We ran r2SCAN on Rb2Al2SnSi [P4mm] and found that its nearest-neighbour bond length d(Al–Si) is 2.64 Å, its nearest-neighbour bond length d(Al–Sn) is 2.80 Å, its nearest-neighbour bond length d(Rb–Si) is 3.50 Å and its nearest-neighbour bond length d(Rb–Sn) is 3.52 Å.
We ran r2SCAN on Ga2 La3 Ru2 [P2_1/m, No. 11] and found that its nearest-neighbour bond length d(Ru–Ga) is 2.58 Å, its nearest-neighbour bond length d(La–Ru) is 2.62 Å and its nearest-neighbour bond length d(La–Ga) is 3.08 Å.
When MgAl2B6 [P6/mmm] is calculated with r2SCAN, the nearest-neighbour spacing d(B–B) is 1.72 Å, the nearest-neighbour bond length d(Al–B) is 2.40 Å and the nearest-neighbour bond length d(Mg–B) is 2.41 Å.
We ran r2SCAN on Ag1 Cu1 Hf2 [P4mm, No. 99] and found that its nearest-neighbour bond length d(Cu–Ag) is 2.74 Å, its nearest-neighbour bond length d(Hf–Cu) is 2.78 Å and its nearest-neighbour bond length d(Hf–Ag) is 2.87 Å.
We ran r2SCAN on F6 K1 Np1 [P-31c, No. 163] and found that its nearest-neighbour bond length d(Np–F) is 2.07 Å and its nearest-neighbour bond length d(K–F) is 2.64 Å.
When Cu1 Hf1 Rh1 Zn1 [I-4m2, No. 119] is calculated with r2SCAN, the nearest-neighbour bond length d(Hf–Cu) is 2.73 Å, the nearest-neighbour bond length d(Hf–Rh) is 2.73 Å and the nearest-neighbour bond length d(Rh–Zn) is 2.73 Å.
When Ca1 S4 Y3 [I4/mmm, No. 139] is calculated with r2SCAN, the nearest-neighbour bond length d(Ca–S) is 2.77 Å and the nearest-neighbour bond length d(Y–S) is 2.78 Å.
We ran r2SCAN+rVV10 on Br2 I3 K3 Na2 [I4/mmm, No. 139] and found that its nearest-neighbour bond length d(Na–Br) is 2.78 Å, its nearest-neighbour bond length d(K–Br) is 3.18 Å and its nearest-neighbour bond length d(K–I) is 3.40 Å.
We ran r2SCAN+U on Ba1 F6 K1 Mo1 [P-31c, No. 163] and found that its nearest-neighbour bond length d(Mo–F) is 2.07 Å, its nearest-neighbour bond length d(K–F) is 2.62 Å and its nearest-neighbour bond length d(Ba–F) is 2.65 Å.
We ran r2SCAN+rVV10 on Ta7 Te12 [C2/m, No. 12] and found that its nearest-neighbour bond length d(Ta–Te) is 2.75 Å.
We ran r2SCAN on In1 P1 Sr4 [C2/c, No. 15] and found that its nearest-neighbour bond length d(Sr–P) is 3.02 Å and its nearest-neighbour bond length d(Sr–In) is 3.46 Å.
When Rh2 Zn1 Zr1 [P4/mmm, No. 123] is calculated with r2SCAN, the nearest-neighbour bond length d(Rh–Zn) is 2.68 Å and the nearest-neighbour bond length d(Zr–Rh) is 2.76 Å.
We ran r2SCAN on Co3 Si1 [Pm-3m, No. 221] and found that its nearest-neighbour spacing d(Co–Co) is 2.49 Å and its nearest-neighbour bond length d(Co–Si) is 2.49 Å.
We ran r2SCAN on Y5MgAg6 [Immm] and found that its nearest-neighbour bond length d(Mg–Ag) is 3.02 Å and its nearest-neighbour bond length d(Y–Ag) is 3.07 Å.
When Ca1 Mn1 P2 Rh1 [I-4m2, No. 119] is calculated with r2SCAN, the nearest-neighbour spacing d(P–P) is 2.32 Å, the nearest-neighbour bond length d(Mn–P) is 2.40 Å, the nearest-neighbour bond length d(Rh–P) is 2.40 Å and the nearest-neighbour bond length d(Ca–P) is 3.05 Å.
We ran r2SCAN+U on CuPtF6 [Cc] and found that its nearest-neighbour bond length d(Cu–F) is 1.90 Å and its nearest-neighbour bond length d(Pt–F) is 1.92 Å.